DFT results

With r²SCAN+rVV10, we obtain for P-3m1 MgCl2(0001) on Imm2 SrSi6N8(110) a closest atomic contact across the interface of 3.19 Å.

Calculations on a vertical MgI2/WTe2 heterostructure of monolayers with r²SCAN+rVV10 yield an interlayer binding energy per unit area of 12.1 meV/Å², an interface spacing of 3.90 Å and an interface dipole of -0.0885 eV.

With HSE06 with spin-orbit coupling where it matters, at 300 K, we obtain for SrGeSe2 (Pnma) (carriers: electrons) an electron density-of-states effective mass (HSE06) of 0.83 m₀.

Calculations on a film of TiGe2(010) on MgB2(10-11) with r²SCAN+rVV10 yield a work of separation W_sep of 1.95 J/m², a closest atomic contact across the interface of 2.12 Å and a contact potential difference V_CPD of 1.08 eV.

With r²SCAN+rVV10 with HSE06 band edges, we obtain for FeS2(100) with a Pt(100) overlayer (remark: this method failed a lab check: a barrier's change between two metals on one substrate) a barrier height Φ_Bn of 0.649 eV and a barrier height Φ_Bp of 1.59 eV.

With r²SCAN+rVV10 with HSE06 band edges, we obtain for the AgGaS2(103)/CuInSe2(103) heterojunction a VBO (AgGaS2 − CuInSe2) of -0.742 eV and a CBO (AgGaS2 − CuInSe2) of 0.788 eV.

Calculations on the Gd2O3(110)/Y2O3(110) heterojunction with r²SCAN+rVV10 with HSE06 band edges (remark: 4f levels left out) yield a VBO (Gd2O3 − Y2O3) of 0.192 eV and a CBO (Gd2O3 − Y2O3) of -0.0948 eV.

Calculations on I4/m Hf5Te4(100) on Pmc21 AlInN2(100) [wurtzite (11-20)] with r²SCAN+rVV10 yield a closest atomic contact across the interface of 1.89 Å and an interface dipole of -0.620 eV.

Calculations on a film of SrPd5(0001) on Sr2ZnN2(001), coincidence cell 2 with r²SCAN+rVV10 yield a closest atomic contact across the interface of 2.08 Å and an interface dipole of 3.66 eV.

Calculations on a film of Re(0001) on t-ZrO2(101) with r²SCAN+rVV10 yield a closest atomic contact across the interface of 2.19 Å and an interface dipole of 0.833 eV.

Calculations on a film of Cu(111) on La2SiO5(−101) with r²SCAN+rVV10 (remark: this method failed a lab check: a work of adhesion's change between two substrates) yield a work of separation W_sep of 0.900 J/m², an adhesion work (no more than twice the surface energy of the metal) of 0.901 J/m² and a contact angle θ of 121 deg.

Calculations on F-43m SiGe(110) on F-43m ScNiBi(110) with r²SCAN+rVV10 yield a work of separation W_sep of 1.95 J/m² and a closest atomic contact across the interface of 2.25 Å.

Calculations on PbS(100) with a TiAl3(001) overlayer with r²SCAN+rVV10 with HSE06 band edges (remark: this method failed a lab check: a barrier's change between two metals on one substrate) yield a barrier height Φ_Bp of 0.373 eV.

With r²SCAN+rVV10, we obtain for I4/mmm Y2BiO2(101) on P63mc MgTe(10-10) a closest atomic contact across the interface of 1.95 Å and an interface dipole of -2.12 eV.

With r²SCAN+rVV10 with HSE06 band edges, we obtain for the BaAgSb(10-10)/BaSe(100) heterojunction a VBO (BaAgSb − BaSe) of 1.99 eV and a CBO (BaAgSb − BaSe) of -0.325 eV.

Calculations on F-43m InAs(110) on P21/m HfSe3(001) with r²SCAN+rVV10 yield a work of separation W_sep of 0.236 J/m², a closest atomic contact across the interface of 3.41 Å and an interface dipole of 0.158 eV.